{"compound": "SrAu2Ga", "space_group": "C2/m", "system": "on the lattice of SrCu2Ga", "method": "HSE06", "calculated band gap [eV]": 0.00}
{"compound": "cubic Al1 Cu1 Pd1 Rh1", "space_group": "F-43m", "system": "+1% equibiaxial strain in (111)", "method": "PET-OMAD-S (machine-learned potential)", "minimum optical phonon frequency ω_min at the Γ point (imaginary modes negative) [cm⁻¹]": 163.4}